amorphous HfO2 surface bearing 6.7 OH groups per nm², reaction O-H* + Hf(NMe2)4 → O-Hf(NMe2)3* + HNMe2 (Hf(NMe2)4 = tetrakis(dimethylamido)hafnium) at a full inhibitor layer of (dimethylamino)dimethyl(3,3,3-trifluoropropyl)silane (bound by SiMe2(C2H4CF3)(NMe2) + H* → SiC5H10F3* + C2H7N; 1.7 per nm²), 10 Pa gas pressure, 1.19 nm² cell; transition-state theory on ωB97M-V//r2SCAN+rVV10 (remark: not checked against measurements; a surface atom is drawn up, over an unknown barrier; from a constrained structure, not a true saddle; one patch of a glass that a learned potential made; the top may be a constrained point on the way into the layer; with estimated vibrations); Arrhenius parameter E_a for the rate constant from the adsorbed state at 250 °C: 1.09 eV; log10 of the rate constant from the adsorbed state in s⁻¹ at 250 °C: -1.2; log10(k_−1/s⁻¹) for the reverse step at 250 °C: 5.2; log10 of the reaction probability at 250 °C: -12.7
W(110) (clean surface), reaction MoO2Br2 → MoO2Br* + Br* at a full inhibitor layer of butanethiol (bound by BuSH → C4H9S* + ½ H2; 6.1 per nm²), 10 Pa gas pressure, 1.48 nm² cell; transition-state theory on r2SCAN+rVV10 (remark: not checked against measurements; from a constrained structure, not a true saddle; the adsorbed precursor is ionized, so this holds only at about one per cell; the inhibitors move aside, over an unknown barrier; the top may be a constrained point on the way into the layer; with estimated vibrations); Arrhenius parameter E_a for the rate constant from the adsorbed state at 400 °C: 2.69 eV; lg(A/s⁻¹) for the forward reaction of the adsorbed reactant, T = 400 °C: 12.2; log10 of the rate constant from the adsorbed state in s⁻¹ at 400 °C: -8.0
α-cristobalite SiO2(101) with 4.9 single silanols per nm², reaction O-H* + MoCl5 → O-MoCl4* + HCl at a full inhibitor layer of (dimethylamino)trimethylsilane (bound by SiMe3(NMe2) + H* → SiC3H9* + C2H7N; 2.5 per nm²), 1.63 nm² cell, gas at 10 Pa; transition-state theory on r2SCAN+rVV10 (remark: not checked against measurements; with estimated vibrations); Arrhenius parameter E_a for the rate constant from the adsorbed state at 400 °C: 1.66 eV; lg(A/s⁻¹) for the forward reaction of the adsorbed reactant, T = 400 °C: 10.7; log10 of the rate constant from the adsorbed state in s⁻¹ at 400 °C: -1.7; log10(k_−1/s⁻¹) for the reverse step at 400 °C: 8.8; log10 of the reaction probability at 400 °C: -15.7
Ru(0001) (clean surface), reaction Ru(EtCp)2 → C14H17Ru* + H* (by C-H scission; Ru(EtCp)2 = bis(ethylcyclopentadienyl)ruthenium) at a full inhibitor layer of FC6H4NH2 (bound by FC6H4NH2 → C6H5NF* + ½ H2; 2.5 per nm²), less one molecule per cell,, 10 Pa gas pressure, 1.57 nm² cell; transition-state theory on r2SCAN+rVV10 (remark: not checked against measurements; with estimated vibrations); Arrhenius parameter E_a for the rate constant from the adsorbed state at 250 °C: 0.27 eV; lg(A/s⁻¹) for the forward reaction of the adsorbed reactant, T = 250 °C: 12.8; log10 of the rate constant from the adsorbed state in s⁻¹ at 250 °C: 10.2; log10(k_−1/s⁻¹) for the reverse step at 250 °C: 6.8; log10 of the reaction probability at 250 °C: 0.0
bare Cu(111), reaction Ru(PhEt)(Et-chd) → Ru(PhEt)* + Et-chd* (Ru(PhEt)(Et-chd) = (1-ethyl-1,4-cyclohexadiene)(ethylbenzene)ruthenium) at a full inhibitor layer of aniline (bound by aniline → C6H6N* + ½ H2; 5.4 per nm²), less one molecule per cell,, 1.48 nm² cell, gas at 10 Pa; transition-state theory on r2SCAN+rVV10 (remark: not checked against measurements; a surface atom is drawn up, over an unknown barrier; from a constrained structure, not a true saddle; the inhibitors move aside, over an unknown barrier; with estimated vibrations); Arrhenius parameter E_a for the rate constant from the adsorbed state at 250 °C: 3.36 eV; lg(A/s⁻¹) for the forward reaction of the adsorbed reactant, T = 250 °C: 15.9; log10 of the rate constant from the adsorbed state in s⁻¹ at 250 °C: -16.5; log10 of the reaction probability at 250 °C: -29.8
TiN(111) terminated by a full O overlayer where the next N plane would sit, with one H per three O, reaction Mo(PhEt)2 → MoC8H10(H)* + C8H10* (addition of the surface's O-H to its PhEt ligand and its Mo, with what it took from the surface in brackets, in which further bonds part too; Mo(PhEt)2 = bis(ethylbenzene)molybdenum), 10 Pa gas pressure, 1.62 nm² cell; transition-state theory on r2SCAN+rVV10 (remark: this method missed its lab check on sticking probabilities); Arrhenius parameter E_a for the rate constant from the adsorbed state at 250 °C: 1.94 eV; lg(A/s⁻¹) for the forward reaction of the adsorbed reactant, T = 250 °C: 13.4; log10 of the rate constant from the adsorbed state in s⁻¹ at 250 °C: -5.3; log10(k_−1/s⁻¹) for the reverse step at 250 °C: -6.2; log10 of the reaction probability at 250 °C: -12.0